Simulation summary

Compound	Space group	Theory	Magnetic moment [μB per atom]
As4KRh6	P-6m2	DFT-LDA	0.0